Simulation summary

Q: What does r2SCAN+rVV10 give for Bi2LaS6Sr (P21/c)?
A: The theoretical smallest direct gap is 1.55 eV and the theoretical E$_{gap}$ with SO coupling is 0.65 eV.